Calculated properties

FeB-type HfSi (space group Pnma), at 5 GPa; r²SCAN; lowest optical phonon frequency at Γ (imaginary shown as negative): 117.6 1/cm
Ga₂Al₃P₄As (space group Imm2, #44), pressure: 8 GPa; GGA-PBEsol; lowest optical phonon frequency at Γ (imaginary shown as negative): 67.67 1/cm
Eu₂O₂Se (space group P-3m1, #164); SevenNet-l3i5 (machine-learned potential); lowest optical phonon frequency at Γ (imaginary shown as negative): 88.66 1/cm
HfSnS₂Te₂ (space group P-3m1, #164); DFT-LDA; lowest optical phonon frequency at Γ (imaginary shown as negative): 35.63 1/cm
Mg₂SSe (space group I-42d, #122), -3% (001) biaxial strain; GGA-PBEsol; lowest optical phonon frequency at Γ (imaginary shown as negative): 77.46 1/cm; κl,avg (300 K): 9.476 W/mK; in-plane (⊥ c) lattice thermal conductivity at 300 K: 9.441 W/mK; c-axis κ_lat at 300 K: 9.547 W/mK; average lattice thermal conductivity of the isotopically pure crystal at 300 K: 9.853 W/mK
KHF (space group C2/m); GGA-PBEsol; lowest optical phonon frequency at Γ (imaginary shown as negative): 69.06 1/cm; ⟨ε∞⟩: 1.889; static refractive index n(0) averaged over directions: 1.375
NaLiCdTiO4 (space group I-4), +1.5% biaxial strain in the (001) plane; GGA-PBEsol; lowest optical phonon frequency at Γ (imaginary shown as negative): 133.1 1/cm; ⟨ε∞⟩: 3.648; static refractive index n(0) averaged over directions: 1.910; Δn (ne − no): 0.050
Au₂ZnSiSe₂S₂ (space group C2, #5), constrained to the Ag₂ZnSiSe₂S₂ lattice; GGA-PBEsol; lowest optical phonon frequency at Γ (imaginary shown as negative): -28.10 1/cm